Calculated properties

| Crystal | Symmetry | System | Theory | Remark | Result |
|---|---|---|---|---|---|
| bare (100) face of TiN | - | surface Ti atom (bonded to H and 5 N, and to B of the adsorbate; 0.1 Å below the adsorbate-free surface's top heavy atom; one of 2 alike) beside intact adsorbed BH3, adsorption density 0.86 nm⁻² | PBEsol ΔSCF on r2SCAN+rVV10 geometries | its lab check passed, but had no case like this | core-level Ti 2p3/2 binding-energy shift (relative to the substrate's own line) 0.06 eV |
| IrSi (iridium monosilicide) | Pnma | vacancy-mediated migration of germanium, Si sublattice, paired with V_Si, lattice parameters b < a < c | optB86b-vdW on r2SCAN geometries | not checked against measurements | solute-vacancy binding energy (positive if they attract) 0.11 eV |
| VSi2 (vanadium disilicide) | P6_222 | randomly distributed Si vacancies, 18% Si-site defects, equivalent to 12.2 in every 100 lattice sites, spins initialized ferromagnetically | LDA on PBEsol geometries | the lattice partly rebuilt itself on relaxing; a cell changed shape, which a film might not allow | mean size of an atom's magnetic moment 0.00 μB; largest size of an atom's magnetic moment 0.01 μB |
| second transition state in the aqueous cleavage of the Si-N bond of Si(NHSiH3)(OH)2-NHSiH3 (a cluster model of silicon nitride) by F⁻ with NH4⁺ | - | 3 further explicit waters, etchant at 1 mol/L, its parts already together, associative path; at this point: H transfer | B3LYP-D4/C-PCM | - | Si-N distance (bond to the leaving group) 1.882 Å; magnitude of the imaginary frequency 1072 cm-1 |
| reaction Ti(N(CH3)2)3Cp(g) + 2 SiH3CH3(g) → TiSi2(s) + 3 CH3NCH2(g) + 7/3 CH3CCH(g) + 16/3 H2(g) | - | - | CCSD(T) with measured sublimation enthalpies and rev-vdW-DF2's formation energy of the solid | - | reaction enthalpy at 298 K 7.61 eV |
| AlN (wurtzite), Zn content 8.33% and Hf content 8.33% of cation sites | - | (0001) film, 0% biaxial strain, Al40Zn4Hf4N48 SQS cell, homogeneous polarization switching via the h-BN-like structure | DFT (PBEsol) | not checked against measurements | switching barrier 323.3 meV per formula unit; energy of the reversed state relative to the start, with the dopants left in place 1.7 meV per formula unit; spontaneous polarization (half the charge switched along c) 124.5 μC/cm² |
| ZrN | Fm-3m | in tension along [111], other stresses relaxed | DFT (PBEsol) | the same calculation in r2SCAN missed its lab check; in r2SCAN an instability sets in before the peak | ideal tensile strength (first peak of the true stress) 93.3 GPa |
| non-crystalline In–Ga–Zn oxide with [In]:[Ga]:[Zn] = 1:4:1 | - | O atom (bonded to 2 Ga and 1 Zn; 3.68 Å from the defect) at interstitial H (charge +1; as a hydroxyl; nearest metals Ga at 2.4 Å, In at 2.7 Å, Ga at 3.0 Å, Zn at 3.1 Å and Ga at 3.4 Å) | HSE06 on r2SCAN geometries | such values missed their lab check; a learned potential made the glass | quadrupole coupling C_Q of ¹⁷O 5.52 MHz |
| antipolar orthorhombic (Pbca) HfO2 where Ca occupies 3.12% of the cation sites and the O sublattice has 1.56% compensating and 3.12% uncompensated vacancies | - | fully relaxed Hf31CaO61 supercell, one special quasi-random structure | r2SCAN+rVV10 | - | mean Bader charge of Ca 1.57 e; mean Bader charge of Hf 2.64 e; mean Bader charge of O -1.37 e |
| Sn replacing Ni at the Σ9 (221) symmetric tilt boundary about [1-10] in CsCl-type NiAl | - | Ni substitutional site, 1.3 Å off the boundary plane, 1 solute/0.74 nm² | r2SCAN meta-GGA | not checked against measurements | segregation energy from a substitutional site in bulk NiAl (negative if bound) -1.95 eV |
| bimolecular gas-phase addition step HCOOH + MoO2Cl2 → MoO(HCOO)(OH)Cl2 | - | - | ωB97X-D3(BJ) | - | H-O distance (broken bond, in the product) 4.00 Å; H-O Mayer bond order (broken bond, in the product) 0.00; Mo-O distance (new bond in the product) 2.04 Å; Mo-O Mayer bond order (new bond in the product) 1.00; H-O distance (new bond in the product) 0.97 Å; H-O Mayer bond order (new bond in the product) 0.91 |
| CH3-terminated amorphous SiO2 (4.1 Si-CH3 nm⁻²) | - | C atom (in a molecule with no bond to the surface; bonded to 3 H and O) of intact adsorbed Hf(MeCp)2Me(OMe), adsorption density 0.69 nm⁻² | r2SCAN ΔSCF on r2SCAN+rVV10 geometries | not checked against measurements; one small patch, and a learned potential made the glass | core-level C 1s binding-energy shift (relative to C bonded to 3 H and O in gaseous Hf(MeCp)2Me(OMe)) -1.27 eV; initial-state part of the C 1s shift (relative to C bonded to 3 H and O in gaseous Hf(MeCp)2Me(OMe)) -0.38 eV; final-state (screening) part of the C 1s shift (relative to C bonded to 3 H and O in gaseous Hf(MeCp)2Me(OMe)) -0.89 eV |
| amorphous In-Ga-Zn oxide (In:Ga:Zn = 2:1:2) | - | O atom (bonded to 1 In, 1 Ga and 1 Zn at 1.93 to 2.10 Å), defect-free, quenched sample 7 | r2SCAN meta-GGA | such values missed their lab check; a learned potential made the glass | quadrupole coupling C_Q of ¹⁷O 3.11 MHz; field-gradient asymmetry η 0.29 |
| reactant complex of the gas-phase protolysis NiH(tmeda)Cl + H2 → NiH2(tmeda) + HCl | - | triplet; tmeda: tetramethylethylenediamine | PW6B95-D3(BJ)//ωB97X-D3(BJ) | not checked against measurements; a ground state's spin is unsure | enthalpy at 298 K relative to the separated reactants -1.8 kJ/mol |
| aqueous conversion of [Y(C2H4O7P2)(H2O)4]⁻ (capped trigonal prismatic, singlet, ligand bound by 3 phosphoryl O, protonated at alcohol O) to [Y(C2H5O7P2)(OH)(H2O)5]⁻ (square antiprismatic, singlet, ligand bound by 2 phosphoryl O, protonated at alcohol O and phosphoryl O) | - | balanced by liquid water; ligand, in any protonation state: 1-hydroxyethane-1,1-diphosphonate | PBE0-D3(BJ)/SMD//B3LYP-D4 with no outer waters | not checked against measurements | standard Gibbs energy change at 25 °C 31.9 kJ/mol |
| TiSi (titanium monosilicide) | Pnma | free-standing [001] NW (diameter 1.06 nm), 30-atom Ti15Si15 repeat unit | RPBE on rescaled r2SCAN geometries | - | density of states at the Fermi level 0.787 states/(eV atom) |
| single Ga-for-Co substitution in the surface plane of CoSi2(110) with mixed Co/Si termination | - | - | rev-vdW-DF2 | - | height of Ga above the clean surface's top atoms 0.55 Å; displacement of Ga from the lattice site 0.55 Å; distance from Ga to the nearest Si 2.60 Å; Bader charge of Ga 0.05 e; largest displacement of a host atom 0.29 Å |
| alpha-gallium nitride | - | v_Ga-Be_Ga, net spin moment: 2 μB for charge -2, 1 μB for charge -3 | HISS | the pair isn't bound at some charges; such values missed their lab check | relaxation energy (charge -2, from the geometry of charge -3) 0.70 eV; Huang Rhys factor (charge -2, from the geometry of charge -3) 16; effective phonon energy (charge -2, along the -2/-3 configuration coordinate) 39 meV; relaxation energy (charge -3, from the geometry of charge -2) 0.74 eV; Huang Rhys factor (charge -3, from the geometry of charge -2) 16; effective phonon energy (charge -3, along the -2/-3 configuration coordinate) 42 meV |
| the aqueous cleavage of the Si-N bond of Si(NHSiH3)2(OH)-NHSiH3 (a cluster model of silicon nitride) by HF2⁻ | - | 3 further explicit waters, etchant at 1 mol/L, associative path | DLPNO-CCSD(T)/CBS//B3LYP-D4 plus ωB97M-V/SMD solvation | this method missed its lab check | Gibbs energy of the second intermediate relative to the separated reactants (adduct, 25 °C) -0.3 kJ/mol; Gibbs energy of the third intermediate relative to the separated reactants (adduct, 25 °C) -2.9 kJ/mol |
| oxygen interstitial (O_i) in amorphous In-Zn oxide with In:Zn = 5:1 | - | site where the defect resides as a peroxide in charge state 0, first O coordinated by In (2.19, 2.20, 2.64 Å), second O by In (2.13, 2.29 Å), Fermi level at the conduction band minimum, relative to ½O2 | HSE06 (relaxed in HSE06) | a learned potential made the glass; not checked against measurements, and a related check on crystals missed; one site in one model | formation energy (charge -2) -0.43 eV |
| clean rutile SnO2(110) | - | reaction Hf(NMe2)4 → Hf(NMe2)3* + NMe2* (dissociative adsorption), surface cell area 1.29 nm² | r2SCAN+rVV10 | charge probably enters the slab's conduction band, so it's sensitive to the k-mesh and method; its electronic state is in doubt; sensitive to the slab's thickness; the saddle covers only a later part of the step | Bader charge of the reacting Sn atom at the transition state 2.54 e; Bader charge of the reacting O atom at the transition state -1.33 e; Bader charge of the reacting Hf atom at the transition state 2.52 e; Bader charge of the reacting N atom at the transition state -1.14 e |
| antiparallel bilayer of GaSe-type AlSe on ZrS2 in AbC CbbC stacking | - | atomic planes listed from the bottom, A/B/C for anions, layers strained to share one in-plane unit cell | HSE06-D3(BJ) on r2SCAN+rVV10 geometries | not checked against measurements; sensitive to the layer spacing, which this method didn't relax | energy relative to AbC AccA stacking 100.92 meV per unit cell |
| a free-standing (112) film of 8 cation layers cut from tetragonal (P42/nmc) Hf0.5Zr0.5O2 | - | indexed on a 3.6 × 3.6 × 5.2 Å cell, Hf and Zr in alternate planes, at -1.5% biaxial strain, bare | r2SCAN+rVV10 | not checked against measurements | mean bond length of O bound to 2 cations (at the surface) 2.03 Å; mean Bader charge of O bound to 2 cations (at the surface) -1.26 e; mean bond length of O bound to 3 cations (at the surface) 2.11 Å; mean Bader charge of O bound to 3 cations (at the surface) -1.31 e |
| anatase (titanium dioxide) | - | N_O-N_O, charge +4, C2 symmetry, local vibrational mode: the only one, mainly a stretch of N-N | r2SCAN meta-GGA | its lab check passed, but had no case like this | harmonic wavenumber 2340 cm-1; harmonic wavenumber (¹⁵N in place of ¹⁴N at both of the defect's N) 2260 cm-1 |